Formula  Space group  Functional  Result  experiment
Mo2C  Pbcn  r2SCAN+rVV10, for its lowest face  specific surface energy 3.09 J/m2; electron work function 4.00 eV  Mo2C (phase not stated): work function 4.74 eV
smithsonite (ZnCO₃)  -  r2SCAN+rVV10, for its lowest face  specific surface energy 0.67 J/m2; surface IP 7.00 eV  -